corundum (alumina), complex formed by a calcium substitutional on aluminum and a germanium substitutional on aluminum (Ca_Al–Ge_Al), charge +2, spin 1, about C1 symmetry, nucleus: O with 4 Al at 1.87 to 2.19 Å and 1 O at 2.14 Å, with the most spin by HSE06 -> ¹⁷O Fermi contact term -28.3 MHz, ¹⁷O anisotropic HFCC A_aniso (A∥ = A_iso + 2A_aniso) -43.2 MHz, electric quadrupole interaction constant eQV_zz/h of O-17 -9.08 MHz, asymmetry parameter η 0.36, site spin magnetisation (Voronoi-cell integration) 0.526 electrons, site-projected net spin of s character (PAW sphere) 0.011 electrons
intergranular diffusion of F along the Σ5 (310)[001] symmetrical tilt boundary in fcc Rh by r2SCAN (remark: this method missed its lab check) -> migration energy of the F–vacancy pair on Rh sites along [001] 0.98 eV, migration energy of the F–vacancy pair on Rh sites along [1-30] 1.12 eV, F interstitial migration barrier along [001] 1.52 eV, F interstitial migration barrier along [1-30] 1.02 eV